Computed values

Within hybrid DFT (HSE06), V_Si near the interface of Al$_{2}$O$_{3}$ on the 4H polytype of SiC, (0001) face (3.3 Å inside 4H-SiC from interface 1, where its Si face (0001) meets Al$_{2}$O$_{3}$, site bonded to 4 C) (remark: one site in one model; this method missed its lab check) is found to have an isotropic C$\bar{1}$3 hyperfine parameter of the atom with the largest spin population, charge -1 of 38.2 MHz.